Computed values

compound & symmetry & functional & result \\
\hline
Mg$_2$Au$_4$AlSn & No. 166 & r²SCAN & gold 5d density of states at the Fermi energy per eV per gold atom 0.063; aluminum 3p density of states at the Fermi energy per eV per aluminum atom 0.34; tin 5s density of states at the Fermi energy per eV per tin atom 0.072; tin 5p density of states at the Fermi energy per eV per tin atom 0.43 \\
Tl3Bi2InSe6 & C2/m & r2SCAN+rVV10 & magnitude of C$_Q$(In) 33.9 MHz; frequency of the uppermost In NQR line 5.59 MHz \\